fcc Rh(111)/hcp Ti(0001)/fcc Rh(111) junction with 2 atomic layers of Ti, layers named in order from the bottom, domain matching 16:13:16 in surface cells, strain within 1%, close-packed rows offset in azimuth by 14° then 14° relative to the preceding layer, one lead twinned relative to the other by r2SCAN (remark: this method missed its lab check; an idealized interface; a lower structure may exist) → Wad of the Ti/upper Rh interface 5.36 J m⁻²
gas-phase dissociative electron attachment e⁻ + Ru(Me-amd)(CO)2 → Ru(CO)2⁻ + Me-amd, Me-amd: N,N'-dimethylacetamidinato by PBE0-D3(BJ)//ωB97X-D3(BJ) (remark: not checked against measurements) → 0 K thermochemical threshold energy 2.59 eV
amorphous oxide with a metal composition of In:Ga:Zn = 1:1:2, O atom (bonded to 1 In, 1 Ga and 2 Zn; 2.89 Å from the defect) at an O vacancy (charge 0; the missing O was bonded to 2 Ga and 1 Zn; nearest metals Ga at 1.4 Å, Ga at 1.4 Å, Zn at 2.1 Å, In at 3.1 Å and Zn at 3.2 Å) by r2SCAN (remark: such values missed their lab check; a learned potential made the glass; the sign means little, as η is near 1) → C_Q(¹⁷O) 2.16 MHz, EFG asymmetry parameter η 0.90
Mn at the Σ5 (001) twist grain boundary in fcc Cu, substituting on the most open Cu site, one solute atom per 0.64 nm² by r2SCAN (remark: this method missed its lab check) → dopant or impurity segregation energy, bulk Cu substitutional site as zero (negative if trapped) -0.24 eV
reaction Ru(dmbd)(CO)3* + O* → Ru(CH3C(CH)C(CH2)CH3)(CO)3* + OH* on Ru(10-15), dmbd: 2,3-dimethylbutadiene by harmonic transition-state theory on RPBE//rev-vdW-DF2 (remark: only an estimate, as no saddle converged) → log₁₀(k1/s⁻¹), forward step, per site with θ = 1 for each adsorbed reactant, T = 200 °C -5.1, log₁₀(k1/s⁻¹), forward step, per site with θ = 1 for each adsorbed reactant, T = 300 °C -1.7, log₁₀(k1/s⁻¹), forward step, per site with θ = 1 for each adsorbed reactant, T = 400 °C 0.7, log10 of the reverse rate coefficient in s⁻¹ per surface site at 300 °C, for unit coverages of the reacting species -14.1
low quartz (SiO₂), C(Si) center, atoms exchanged with reservoirs of the pure elements by HSE06 (remark: not checked against measurements) → defect formation energy E^f for a mid-gap Fermi level 6.67 eV, preferred defect charge q with the electron chemical potential at mid-gap 0.00 e, defect formation energy at the valence band maximum (q = +2) 5.02 eV, defect formation energy at the valence band maximum (q = +1) 5.79 eV, defect formation energy at the valence band maximum (q = 0) 6.67 eV, defect formation energy at the valence band maximum (q = -2) 21.32 eV
ReO₂Br⁻ + O dissociation channel of isolated ReO₃Br⁻ by ωB97M-V//ωB97X-D3(BJ) (remark: not checked against measurements; unsure, as CCSD(T) disagrees) → reaction energy for dissociation at 0 K 5.24 eV
yttrium–bismuth neutral-atom pair in isolation, lowest state found, E(AB) − E(A) − E(B) by scalar-relativistic Hartree-Fock (remark: not checked against measurements; lacks spin-orbit coupling, which matters here) → interaction potential at an internuclear distance of 1.8 Å 16.88 eV, interaction potential at an internuclear distance of 2 Å 7.971 eV, interaction potential at an internuclear distance of 2.2 Å 3.312 eV, interaction potential at an internuclear distance of 2.4 Å 1.132 eV, interaction potential at an internuclear distance of 2.6 Å 0.327 eV
Si, Co(Si) center, spin magnetic moments of 2 and 3 μB in charge states -1 and -2, respectively by DD-r2SCAN → (−/2−) CTL above the VBM 0.97 eV, (−/2−) CTL below the CBM 0.18 eV; vs experiment: Si (Fd-3m): defect level below the conduction band 0.53 eV (for Co, acceptor, Co2- level)
gas-phase dimer dissociation [CuF]2 → 2 CuF by PBE0-D3(BJ)//ωB97X-D3(BJ) (remark: not checked against measurements) → energy required to break the bond at T = 0 K 1.86 eV
α-Al2O3 (space group R-3c), vacancy of O, in its lowest form at each charge by DD-r2SCAN (remark: not checked against measurements) → minimum principal component of the elastic dipole tensor for q = 0 (positive = expansive) -3.8 eV, middle principal value of the elastic dipole tensor Pij at q = 0 (positive = expands the crystal) -1.2 eV, highest principal component of the elastic dipole tensor, P_max (charge state 0, positive for expansion of the host) -0.4 eV
Cl at the Σ7 (321)[-111] symmetric tilt grain boundary in bcc Mo, interstitial, 2.69 solute atoms per nm² by r2SCAN + Landauer transport (remark: this method missed its lab check on pure metals' clean boundaries; may not be converged) → solute-induced increase in specific grain boundary resistance 0.354 fΩ m², RA product 1.12 fΩ m², 1 − T̄ (T̄ = mean electron transmission probability) 57.1 %, ballistic Landauer conductance per unit area 0.5100 ×10¹⁵ S/m²